PBE predicts that SnGe₂Se₃ in C2/m has a ρ of 5.678 g/cc, an average nearest-neighbour interatomic distance of 2.834 Å, a unit-cell parameter a of 21.28 Å, a b lattice parameter of 4.094 Å, a unit cell dimension c of 7.132 Å and a β angle of the conventional unit cell of 109.4 degrees.
PBEsol predicts that CaSrHf₂O₆ in Amm2 has a ρ of 7.044 g/cc, an average nearest-neighbour interatomic distance of 2.107 Å, a unit-cell parameter a of 8.140 Å, a b lattice parameter of 5.738 Å, a unit cell dimension c of 5.861 Å and an average distance from the Hf site to its 6 nearest neighbors of 2.052 Å.
PBEsol gives HfSiO₄ in F-43m a ρ of 3.240 g/cc, an average nearest-neighbour interatomic distance of 1.677 Å, a unit-cell parameter a of 8.216 Å and an average distance from the Hf site to its 4 nearest neighbors of 1.931 Å. In the lab, HfSiO4 (hafnon, zircon type, I41/amd) shows a density of 7 g/cm³.
PBEsol gives rocksalt InP in Fm-3m a ρ of 5.954 g/cc, an average nearest-neighbour interatomic distance of 2.729 Å, a unit-cell parameter a of 5.459 Å and an average distance from the P site to its 6 nearest neighbors of 2.729 Å. In experiments on InP (zincblende, F-43m), the density is 4.78 g/cm³.
r2SCAN predicts that K₂TaSbO₆ in Fm-3m has a ρ of 6.311 g/cc, an average nearest-neighbour interatomic distance of 2.151 Å, a unit-cell parameter a of 7.947 Å and an average distance from the Sb site to its 6 nearest neighbors of 1.987 Å.
PBE predicts that NbMoN₂ in P-3m1 has a ρ of 8.597 g/cc, an average nearest-neighbour interatomic distance of 2.199 Å, a unit-cell parameter a of 2.897 Å, a unit cell dimension c of 5.763 Å and an average distance from the Nb site to its 6 nearest neighbors of 2.225 Å.
PBE predicts that ordered MgS₀.₅Se₀.₅ in P-4m2 has a ρ of 2.661 g/cc, an average nearest-neighbour interatomic distance of 2.507 Å, a unit-cell parameter a of 4.132 Å, a unit cell dimension c of 5.835 Å and an average distance from the Mg site to its 4 nearest neighbors of 2.530 Å.
PBE predicts that Na₂V₃Cl₈ in R-3m (remark: not the ground state) has a ρ of 2.587 g/cc, an average nearest-neighbour interatomic distance of 2.548 Å, a unit-cell parameter a of 7.414 Å, a unit cell dimension c of 19.52 Å and an average distance from the V site to its 6 nearest neighbors of 2.499 Å.